Calculated properties

orthorhombic SrZnSiTe4 (space group I222) / r²SCAN with spin-orbit coupling / spin splitting at the top of the valence band with the r2SCAN meta-GGA 0.000 meV / valence-band-edge Rashba constant calculated with r²SCAN 0.07 eV Å / single-axis spin fraction at the valence band edge in r²SCAN 59 % / r2SCAN overall share of valence-band-edge spins along a single axis 59 % / spin splitting at the bottom of the conduction band with the r2SCAN meta-GGA 3 meV
L12 TiPd3 (space group Pm-3m) / r²SCAN, from the optical spectrum / free-carrier plasma energy 2.67 eV
trigonal Mg2Zr2C (space group P-3m1) / phonons alone in PBEsol, at 300 K / electron λ_mfp(300 K) 8.2 nm
NaMoO3F (space group P21/m) / r²SCAN / formation energy per atom -2.4 eV per atom
titanium dioxide(B) / r²SCAN / net spin moment 0.0 μ_B/atom
SrHF (space group P-62m) / r²SCAN / crystal density 3.96 g/cm³ / energy relative to the most stable decomposition products 25 meV/atom / crystal binding energy relative to isolated atoms 4.10 eV per atom
trigonal PbZrCl2 (space group P-3m1) / r²SCAN+rVV10, for the best-conducting or the mean polarisation / threshold energy for interband transitions to give ε″ = 1 (most conductive or averaged polarisation) 0.97 eV / ħω_p of the lowest plasmon (most conductive polarisation or polarisation average) 1.48 eV
delafossite CuScO2 (space group R-3m), gap: HSE06, wavelength: 589, thickness: 500 / an independent-particle absorption spectrum (r²SCAN+rVV10, shifted to HSE06's gap) / calculated blueshift of the optical absorption onset from the electronic band gap 0.05 eV / spread in the absorption edge across light polarizations 0.00 eV / α(589 nm) 0.00 per μm / maximum theoretical power conversion efficiency (PCE) of a solar absorber layer 500 nm thick 0.7 % / refractive index at a wavelength of 589 nm 2.31 / birefringence at 589 nm 0.208
ScNi4Au (space group F-43m) / r²SCAN / formation energy per atom -0.4 eV per atom
orthorhombic HfTiTcB2 (space group Pmc21) / r²SCAN / calculated band gap 0.0 eV
Ba2TiO4 (space group I4/mmm) / DD-r²SCANH with spin-orbit coupling / difference between the lowest direct and fundamental band gaps (E_dir − E_g) in DD-r2SCANH 0.13 eV
cubic V14RuAs (space group Pm-3m) / PBEsol, Reuss's bound at 300 K / PBEsol Reuss bulk modulus K_R at room temperature 202.4 GPa